Simulation summary

With HSEsol, we obtain for CoHg5O6 (P3m1) a largest spin moment on one atom of 2.666 μB. Calculations on ordered TiCl1.5I1.5 (Amm2) with optB88-vdW yield a largest spin moment on one atom of 0.001 μB. Calculations on RbMn7O12 (Im-3) with PBE+U yield a largest spin moment on one atom of 3.980 μB. With PBE+U, we obtain for GdYFe2O6 (Pmc21) a largest spin moment on one atom of 6.840 μB. With PBE+U, we obtain for Gd2IrGa3 (P63/mmc) a largest spin moment on one atom of 6.990 μB. With RPBE+D3, we obtain for CeZn5 (P6/mmm) (+2.4% biaxial strain in the (11-20) plane, other dimensions held) a largest spin moment on one atom of 0.759 μB. With LDA (VWN), we obtain for CuFeSeTe (Pmm2) a largest spin moment on one atom of 2.776 μB. Calculations on Cr3PO7 (R3m) with HSE yield a largest spin moment on one atom of 2.362 μB.